With DFT (r2SCAN), we obtain for the (100) tetragonal Cd3Se4Sn surface in I-42m (9.4-Å-thick slab) an E_vac − E_CBM of 5.25 eV. Calculations on tetragonal AsIn5Sb4 in I-4 with DFT (PBEsol) yield a V/N of 33.3 Å3/atom. With DFT (PBEsol), we obtain for the (110) tetragonal CoIrTi4 surface in P4/mmm (8.5-Å-thick slab) a density of states within about 0.2 eV of the Fermi energy of 1.160 states/eV per atom and a highest spin magnetic moment among all atomic sites of 0.000 Bohr magnetons. With DFT (PBEsol), we obtain for the (010) monoclinic Cu2SSe3SiZn surface in Cm (15.4-Å-thick slab) an E_vac − E_CBM of 4.25 eV. With DFT (r2SCAN), we obtain for a neutral gallium vacancy (V_Ga) (site 3 of 3) in tetragonal Ga4SiSr2Zn3 in P-4m2 (simulation box of 30 atoms) an average outward movement of the atoms coordinating the defect site of -0.121 angstrom and a displacement d_max of the most displaced host atom of 0.390 angstrom. Calculations on monoclinic AsSc3Te2 in C2/c with r2SCAN+rVV10+SOC yield a density of states within about 0.4 eV of the Fermi energy of 0.541 states/eV per atom. With r2SCAN0, we obtain for K4InBr5 in I4/m a theoretical widest gap in the density of states around E_F of 4.653 eV and a theoretical energy separation between the highest filled and lowest empty states of 4.653 eV. Calculations on tetragonal Ni2RhZn3 in P4/mmm with MACE-MPA-0 (machine-learned potential) yield a V/N of 12.7 Å3/atom.